DFT results

## Mn-Ag-Au compound MnAg3Au4 (No. 139)
r2SCAN results
formation enthalpy: -0.13 eV/atom

## calcium zinc oxide (Ca2ZnO3) (No. 36)
r2SCAN results
average Bader charge of Ca: 1.53 e
average Bader charge of Zn: 1.24 e
average Bader charge of O: -1.44 e

## cadmium(II) telluride (No. 62)
r²SCAN+rVV10 shifted to the HSE06 gap results
static index of refraction (electronic only): 2.82
ion-clamped dielectric constant: 7.98
refractive index n (λ = 589 nm): 3.34
zero-frequency electronic birefringence Δn(0): 0.031
optical birefringence at 589 nm: 0.295
direct-transition absorption onset at α = 1 × 10⁴ cm⁻¹: 1.76 eV
measured: CdTe (cubic, F-43m): electronic permittivity 7.2; CdTe (phase not stated): refractive index 2.6496 (at 10000 nm, 80 K)

## cesium cerium copper sulfide (CsCeCuS3) (No. 63)
r²SCAN+rVV10 results
elastic stiffness C11: 86.9 GPa
elastic stiffness C12: 20.7 GPa
elastic stiffness C13: 13.8 GPa
elastic stiffness C22: 44.8 GPa
elastic stiffness C23: 18.8 GPa
elastic stiffness C33: 112 GPa